At the DFT (r2SCAN) level, an In atom (neighbours O at 2.11, 2.15, 2.15 and 2.27 Å; H at 1.83 Å; nearest metal Zn at 3.12 Å; 1.83 Å from the defect) at an O vacancy holding one H (charge +1; as H on metal; the missing O was bonded to 3 In; nearest metals In at 2.0 Å, In at 2.3 Å, In at 2.3 Å, Zn at 3.0 Å and In at 3.4 Å) in amorphous indium zinc oxide with an atomic In:Zn ratio of 5:1 (remark: such values missed their lab check, which had only other elements; a learned potential made the glass) shows a ¹¹⁵In C_Q of -176 MHz and a quadrupolar asymmetry parameter η_Q of 0.68.